First-principles data

## Co-Rh compound Co₂Rh [#62]
DFT (r2SCAN) results
largest atomic moment: 2.08 μB
magnetisation: 1.53 T
size of the spin polarisation at Fermi level: 71 %
lead of parallel spins over the best other order: 155 meV per magnetic atom

## Fr3KPt2BiSb3 [P21/m]
r²SCAN+rVV10 results
bulk modulus: 18 GPa

## La-Ag-Al compound La₃Ag₃Al₂ [#63]
DFT (r2SCAN) results
volume: 25.5 Å³ per atom

## Mn-Ir-Al compound Mn₂Ir₃Al₃ [#123], (100) surface
DFT (r2SCAN) results
surface energy: 1.99 J/m²

## hafnium titanium selenide (HfTiSe₃) [#12]
r²SCAN+rVV10 results
density: 6.96 g/cm³
cohesive energy: 5.35 eV/atom
states at Fermi level: 0.252 per eV per atom

## platinum gallium telluride (Pt₂Ga₂Te₅) [#164]
r²SCAN+rVV10 results
density: 8.28 g/cm³
energy above competing phases: 156 meV/atom
cohesive energy: 3.72 eV/atom
states at Fermi level: 0.39 per eV per atom

## Ca4P2Te [I-42d], (100) surface
r²SCAN+rVV10 results
ionization potential: 4.41 eV

## MnRuSi [P-62m]
DFT (r2SCAN) results
density: 7.58 g/cm³
energy above competing phases: -30 meV/atom
cohesive energy: 5.29 eV/atom
states at Fermi level: 0.27 per eV per atom

## K2AgMg4Ga4NOF24 [Pm], start: HSE06
derived from G0W0@HSE06 results
widening of HSE06's gap by G0W0: 3.68 eV

## copper gallium vanadium nitride (CuGa₂VN₄) [#6]
DFT (r2SCAN) results
remark: the magnetic order is undecided
largest atomic moment: 0.15 μB
magnetisation: 0.01 T
size of the spin polarisation at Fermi level: 19 %
lead of parallel spins over the best other order: 1 meV per magnetic atom

## niobium molybdenum oxide (Nb₂MoO₆) [#13]
r²SCAN+U results
volume: 11.9 Å³ per atom

## aluminum ruthenium oxide (Al₂RuO₅) [#52]
DFT (r2SCAN) results
largest atomic moment: 0.87 μB
magnetisation: 0.00 T
size of the spin polarisation at Fermi level: 0.00 %
lead of parallel spins over the best other order: -47 meV per magnetic atom

## Sr₄Sb₂O₉ [#14]
hybrid DFT (HSE06) results
theoretical least direct gap: 3.83 eV

## Fe9Ni2Pt5 [P4/mmm], double counting: fixed, kelvin: 600
r²SCAN+DMFT at 600 K with a fixed double counting results
magnetic ions' share of the states at the poorer edge of the gap by DMFT, taken as 0 if there is no gap or a wide band sets it: 0.00 %

## zinc zirconium titanium telluride (Zn₂ZrTiTe₆) [#164]
r²SCAN+rVV10 results
volume: 29.3 Å³ per atom

## lanthanum magnesium germanide (La₂Mg₃Ge₃) [#10]
DFT (r2SCAN) results
volume: 25.3 Å³ per atom

## iron fluoride (FeF₃) [#62]
r²SCAN+U results
net magnetic moment: 0.00 μB per atom

## Fe-Rh-Ir compound Fe₄Rh₃Ir₉ [#111]
DFT (r2SCAN) results
volume: 13.7 Å³ per atom

## magnesium molybdenum oxide (Mg₃MoO₆) [#146]
DFT (r2SCAN) results
formation energy: -2.64 eV per atom

## Ca₃Al₂Si₃O₁₂ garnet(110) surface
DFT (r2SCAN) results
surface energy: 1.66 J/m²

## strontium zinc aluminum sulfide (SrZnAl₂S₅) [#19]
DFT (r2SCAN) results
volume: 23.4 Å³ per atom

## lead copper oxide (PbCu₂O₃) [#15]
r²SCAN+U results
lead of the best altermagnetic order over the best other: -9.0 meV per magnetic atom

## cobalt iron scandium oxide (CoFeScO₄) [#160]
r²SCAN+U results
formation energy: -2.35 eV per atom

## actinium copper oxide (AcCuO₂) [#166]
r²SCAN+rVV10 results
shear modulus: 23 GPa
Young's modulus: 64 GPa

## La-Rh-Ga compound LaRh₂Ga₂ [#129], (104) surface
DFT (r2SCAN) results
surface energy: 1.39 J/m²

## iron indium oxide (Fe₅In₃O₁₂) [#194]
r²SCAN+U results
volume: 11.5 Å³ per atom

## scandium titanium silicide (Sc₂TiSi) [#129]
DFT (r2SCAN) results
formation energy: -0.50 eV per atom

## HfFeCoH3 [C2]
DFT (PBEsol) results
shear modulus: 61 GPa
Young's modulus: 163 GPa

## ZnInSbTe [#166]
r²SCAN+rVV10 results
volume: 31.9 Å³ per atom

## Li₃Ti₃SbTe₄ [#160]
DFT (r2SCAN) results
largest atomic moment: 1.28 μB
magnetisation: 0.00 T
size of the spin polarisation at Fermi level: 0.00 %

## rubidium titanium telluride (RbTiTe₂) [#166], (101̄4) surface
r²SCAN+rVV10 results
work function: 3.45 eV

## manganese vanadium oxide (MnVO₄) [#4]
r²SCAN+U results
bulk modulus: 100 GPa